First-principles data

crystal & space group & system & method & remark & result \\
\hline
Sr2Zn3O5 & Immm & (010) surface, 6.3 Å film & HSE12s & doubtful: it includes the strain energy of another functional's geometry & E_surf 0.80 J m-2 \\
SnSSe & R3m & V_Se⁰ defect (site 1 of 2), 24-atom supercell, elemental reference states & r2SCAN+D3(BJ)-ATM & doubtful: it includes the strain energy of another functional's geometry & E_form 1.50 eV \\
V4InC2As & P-6m2 & (11-20) surface, 6.0 Å film & DFT (r2SCAN) & - & electronic DOS in a window of about ±0.2 eV centered on the Fermi energy 0.854 states/eV per atom \\
MoVS3Se & Pm & - & BEEF-vdW & doubtful: it includes the strain energy of another functional's geometry & E_f -0.81 eV/atom \\
ZrNi2Cu & I4/mmm & - & DFT-PBEsol & - & electronic DOS in a window of about ±0.2 eV centered on the Fermi energy 0.411 states/eV per atom; mean carrier speed at the Fermi energy 4.453 10⁵ m/s; Hill shear modulus 68.09 GPa; isotropic Young's modulus in the Voigt–Reuss–Hill (VRH) scheme 180.9 GPa; elastic tensor component C11 234.4 GPa; elastic tensor component C12 149.8 GPa \\
Ti3MoAl2 & P-3m1 & Mo_Al⁰ defect, supercell size: 54 atoms & DFT (r2SCAN) & - & electronic DOS in a window of about ±0.4 eV centered on the Fermi energy 0.525 states/eV per atom \\
Zr3RuRh2 & P4/mmm & Pd_Ru defect, 1-in-4 replacement & DFT-PBEsol & - & electronic DOS in a window of about ±0.4 eV centered on the Fermi energy 0.847 states/eV per atom \\
(111)-oriented Rb2WBr6 surface & Fm-3m & 11.9 Å slab & DFT (r2SCAN) & - & calculated E_gap 0.00 eV \\
Pt7Ag & Fm-3m & Ag_Pt⁰ defect (next to 12 Pt), supercell size: 32 atoms & r2SCAN+SOC & - & electronic DOS in a window of about ±0.4 eV centered on the Fermi energy 1.027 states/eV per atom \\
La6Au3Cd2Cu10Sn9 & C2 & pair in the close arrangement & r2SCAN+SOC & doubtful: it includes the strain energy of another functional's geometry & defect–defect interaction energy (negative if attractive) -0.167 eV \\
Zr3MoRu2Si3 & Cm & V_Zr⁰ defect (site 1 of 2), 27-atom supercell, elemental reference states & r2SCAN+D3(BJ) & - & E_form 5.23 eV \\
CaHf4S8 & R-3m & Cr_Hf defect (site 1 of 2), 1-in-8 replacement & DFT (r2SCAN) & - & electronic DOS in a window of about ±0.4 eV centered on the Fermi energy 0.322 states/eV per atom; spin polarization ratio near the Fermi energy 23.17 %; net spin magnetisation per cell 3.707 μ_B; largest single-site spin moment (m_max) 3.446 μ_B \\
Ti2Se3 & P21/m & (010) surface, 5.3 Å film & r2SCAN+D3(BJ) & doubtful: the gap is so narrow that the bands may be crossed or inverted & calculated E_gap 0.06 eV \\
IrCo2Ga & F-43m & Au substituting for Co (next to 4 Co and 4 Ir), 1 in 16 & optPBE-vdW & doubtful: it includes the strain energy of another functional's geometry & ΔE_sub 1.13 eV \\
AgCuAl3 & I4mm & - & DFT (LDA) & doubtful & electronic DOS in a window of about ±0.4 eV centered on the Fermi energy 0.336 states/eV per atom \\
HfCo6Zn5 & - & slab cut parallel to the (010) plane, slab thickness ca. 12 Å, Miller indices {110} in the underlying cubic lattice, Hg substitution at the outermost Zn positions & HISS & - & magnetization M 0.85 μB/atom \\